compound	symmetry	theory	remark	ΔH_mix relative to AgInTe2 (P21) and AgInSe2 (P21) [meV/atom]
In4Ag4Te7Se	P1	hybrid DFT (HSE06)	doubtful: it includes the strain energy of another functional's geometry	2.483